First-principles data

FrRbK$_2$Br$_2$Cl$_2$ [P2/m] by PBEsol => average electronic part of the relative permittivity 2.569, mean long-wavelength refractive index 1.603
Au3TaSe4 [P-43m] by PBEsol (remark: doubtful) => average electronic part of the relative permittivity 8.703, mean long-wavelength refractive index 2.950
Fr$_3$CuAg$_2$Sb$_2$ [C2/m] by PBEsol (remark: doubtful) => average electronic part of the relative permittivity 8.117, mean long-wavelength refractive index 2.849
Ca2PdPtO6 [P312] by PBEsol => average electronic part of the relative permittivity 5.302, mean long-wavelength refractive index 2.303
Ta$_2$NbSbO$_{10}$ [Pm] by PBEsol => average electronic part of the relative permittivity 4.136, mean long-wavelength refractive index 2.034
Rb$_2$CaBr$_4$ [C2/m] by LDA => average electronic part of the relative permittivity 2.922, mean long-wavelength refractive index 1.709, frequency of the lowest Γ-point optical mode (negative values denote imaginary frequencies) 53.22 cm-1
Zr$_3$GeO$_8$ [P$\bar{4}$3m] by PBEsol => average electronic part of the relative permittivity 5.305, mean long-wavelength refractive index 2.303, signed birefringence (n$_ε$ − n$_ω$) 0.000
CsLiAg$_2$Br$_4$ [I222] by EV93 => average electronic part of the relative permittivity 3.001, mean long-wavelength refractive index 1.732
CsK$_2$OCl [P4/mbm] by PBEsol (remark: doubtful) => average electronic part of the relative permittivity 3.084, mean long-wavelength refractive index 1.756
ZrW2O8 [C2/m] by PBEsol => average electronic part of the relative permittivity 3.958, threshold energy for strong absorption (10 per micrometer) 3.483 eV, reflectance at 589 nm 14.79 %, index of refraction at 589 nm 2.250, optical constant k at λ = 589 nm 0.000, index of refraction at 193 nm 2.047
Mg$_2$HgZnS$_4$ [R3m] by PBEsol (remark: doubtful) => average electronic part of the relative permittivity 5.761, mean long-wavelength refractive index 2.400
Y$_2$TaNbN$_4$O$_2$ [C2] by PBEsol => average electronic part of the relative permittivity 10.52, mean long-wavelength refractive index 3.244
Li$_8$S$_3$O [Pm$\bar{3}$m] by PBEsol => average electronic part of the relative permittivity 3.870, mean long-wavelength refractive index 1.967, signed birefringence (n$_ε$ − n$_ω$) 0.000
Ac$_4$O$_4$BrCl$_3$ [I4mm] by PBEsol => average electronic part of the relative permittivity 4.264, mean long-wavelength refractive index 2.065, signed birefringence (n$_ε$ − n$_ω$) -0.030
CdHgZn$_2$S$_3$Se [Cm] by PBEsol (remark: doubtful) => average electronic part of the relative permittivity 7.455, mean long-wavelength refractive index 2.730
ZnAl$_2$SnN$_4$ [Pm] by PBEsol (remark: doubtful) => average electronic part of the relative permittivity 6.243, mean long-wavelength refractive index 2.499
ThZrTiO$_6$ [Cm] by r2SCAN => average electronic part of the relative permittivity 4.582, mean long-wavelength refractive index 2.140
ellisite (Tl$_3$AsS$_3$) by PBEsol (remark: doubtful) => average electronic part of the relative permittivity 11.37, mean long-wavelength refractive index 3.372
Li2TlAsSe4 [I-42m, tetragonal] by PBEsol (remark: doubtful) => average electronic part of the relative permittivity 9.860, mean long-wavelength refractive index 3.140
LaYbH2O4 [Pm] by PBEsol => average electronic part of the relative permittivity 3.913, mean long-wavelength refractive index 1.978
ordered MgTe$_{0.75}$S$_{0.25}$ [Cm] by PBEsol => average electronic part of the relative permittivity 5.382, mean long-wavelength refractive index 2.320